Compound, Case, Functional, Remark, Nuclear quadrupole coupling constant C_Q of ¹⁷O [MHz]
amorphous InGaZnO4 (cooled at 270 K/ps), "O atom (bonded to 2 In, 1 Ga and 1 Zn; 3.86 Å from the defect) at interstitial H (charge +1; as a hydroxyl; nearest metals Zn at 2.3 Å, In at 2.5 Å, Zn at 2.8 Å, In at 2.9 Å and Zn at 3.1 Å)", HSE06 on r²SCAN geometries, such values missed their lab check; a learned potential made the glass, 3.09